DFT results

compound; symmetry; functional; volume [Å³/atom]
Cd6S5Te; Cm; rVV10; 27.2